* NaCoZr2H11 (C2/m): PBE+U density of states within about 0.4 eV of the Fermi energy 0.178 states/eV per atom
* CaMgTe2Se8 (I-4), at the lattice parameters of CaMgW2Se8: PBEsol density of states within about 0.4 eV of the Fermi energy 0.480 states/eV per atom
* Pt4Ni4GeSi7 (Pm), -2.4% biaxial strain in the (001) plane: PBEsol density of states within about 0.4 eV of the Fermi energy 0.304 states/eV per atom, strain-induced change in total energy 17.33 meV atom⁻¹, average in-plane stress (σxx + σyy)/2 (tensile > 0) -8.721 GPa
* TiV2NbO8 (C2/m), -1% biaxial strain in the (010) plane: PBE density of states within about 0.4 eV of the Fermi energy 0.492 states/eV per atom, spin polarization around the Fermi energy 93.16 %, largest local spin magnetic moment μ_spin 1.085 μB, strain-induced change in total energy 2.555 meV atom⁻¹, average in-plane stress (σxx + σyy)/2 (tensile > 0) -3.629 GPa
* Ga6PAs3Sb2 (Cm): LDA density of states within about 0.4 eV of the Fermi energy 0.322 states/eV per atom
* La2C3 (I-43d), -1.5% uniaxial strain along [111]: PBEsol (remark: doubtful: the cells may differ in a second way, such as a distortion that only some of them made, so their differences needn't come from the stated change) density of states within about 0.4 eV of the Fermi energy 0.480 states/eV per atom
* Hf3VCN3 (Amm2), ISPIN = 1: r²SCAN density of states within about 0.4 eV of the Fermi energy 0.393 states/eV per atom
* Ti3MoN2 (C222): r²SCAN density of states within about 0.4 eV of the Fermi energy 0.644 states/eV per atom
* Pt2Al9 (P21/c): PBEsol density of states within about 0.4 eV of the Fermi energy 0.272 states/eV per atom
* TaSn4S10 (P-3m1), +1.6% uniaxial deformation along [1-100], cell otherwise fixed: rVV10 density of states within about 0.4 eV of the Fermi energy 0.184 states/eV per atom, strain-induced change in total energy 2.287 meV atom⁻¹, tension-positive uniaxial stress 1.909 GPa
* Mo3SnS8 (P-6m2), under biaxial strain of +1% in the (0001) plane, other dimensions fixed: rev-vdW-DF2 density of states within about 0.4 eV of the Fermi energy 0.085 states/eV per atom, strain-induced change in total energy 2.494 meV atom⁻¹, average in-plane stress (σxx + σyy)/2 (tensile > 0) 2.385 GPa
* HfMo2N3 (P-6m2), (0001) in-plane biaxial strain of +2.4%: r²SCAN density of states within about 0.4 eV of the Fermi energy 0.426 states/eV per atom, strain-induced change in total energy 19.13 meV atom⁻¹, average in-plane stress (σxx + σyy)/2 (tensile > 0) 11.31 GPa
* LaThRu6B4 (P6/mmm), (10-10) in-plane biaxial strain of -1%: LDA density of states within about 0.4 eV of the Fermi energy 0.714 states/eV per atom
* Nb6AlSiC4 (P-6m2): WC density of states within about 0.4 eV of the Fermi energy 0.379 states/eV per atom
* Ag2Co7Sn3 (P3m1): PBEsol density of states within about 0.4 eV of the Fermi energy 1.157 states/eV per atom, spin polarization around the Fermi energy -59.66 %, largest local spin magnetic moment μ_spin 1.615 μB
* Si8C5Ge3 (Pm), pressurized to 20 GPa: PW91 density of states within about 0.4 eV of the Fermi energy 0.169 states/eV per atom
* Hf2Pt3S2Se8 (P-3m1): r²SCAN+rVV10 density of states within about 0.4 eV of the Fermi energy 0.107 states/eV per atom
* CoNi3Si8 (C2/m), -0.75% biaxial strain in the (010) plane: PBE density of states within about 0.4 eV of the Fermi energy 0.211 states/eV per atom, strain-induced change in total energy 1.381 meV atom⁻¹, average in-plane stress (σxx + σyy)/2 (tensile > 0) -2.197 GPa
* Hf5CuSn3 (P63/mcm), (0001) in-plane biaxial strain of +1%: PBEsol density of states within about 0.4 eV of the Fermi energy 0.711 states/eV per atom, strain-induced change in total energy 3.626 meV atom⁻¹, average in-plane stress (σxx + σyy)/2 (tensile > 0) 2.807 GPa
* B2NAs (Imm2), at the lattice parameters of B2NP: LDA density of states within about 0.4 eV of the Fermi energy 0.050 states/eV per atom
* HfTaMoC3 (P-3m1), pressurized to 10 GPa: LDA density of states within about 0.4 eV of the Fermi energy 0.344 states/eV per atom
* FeZnSSe (Cm): PBE (remark: doubtful) density of states within about 0.4 eV of the Fermi energy 0.684 states/eV per atom
* GeSi3C3Sn (P3m1): rev-vdW-DF2 density of states within about 0.4 eV of the Fermi energy 0.150 states/eV per atom
* PbVO4 (I41/amd): PBE (remark: doubtful) density of states within about 0.4 eV of the Fermi energy 0.316 states/eV per atom
* NbW3S7Se (Pm), -1% biaxial strain in the (001) plane: PBE+D3(BJ) (remark: doubtful: the average over energy may be far from the value at the Fermi level itself, and can even change the other way) density of states within about 0.4 eV of the Fermi energy 0.238 states/eV per atom
* ZrNb5CN5 (P3m1): TPSS density of states within about 0.4 eV of the Fermi energy 0.279 states/eV per atom
* PdFePtNi9 (P4mm): PBEsol density of states within about 0.4 eV of the Fermi energy 1.264 states/eV per atom, spin polarization around the Fermi energy -61.00 %, largest local spin magnetic moment μ_spin 2.899 μB
* Sn2MnO4 (Fmmm): PBEsol density of states within about 0.4 eV of the Fermi energy 0.123 states/eV per atom, largest local spin magnetic moment μ_spin 2.448 μB
* Ni8GeSi3 (Pm): PBEsol density of states within about 0.4 eV of the Fermi energy 0.427 states/eV per atom
* Mo4AlC3 (P63/mmc): r²SCAN density of states within about 0.4 eV of the Fermi energy 0.616 states/eV per atom
* AlB7As8 (Imm2): GFN1-xTB (tight binding) (remark: doubtful: it relaxed to a cell whose proportions differ from the given one's by over 8%) density of states within about 0.4 eV of the Fermi energy 0.118 states/eV per atom
* TaPt3Se8 (P2/m), (100) in-plane biaxial strain of +3.6%: r²SCAN (remark: doubtful: the average over energy may be far from the value at the Fermi level itself, and can even change the other way) density of states within about 0.4 eV of the Fermi energy 0.363 states/eV per atom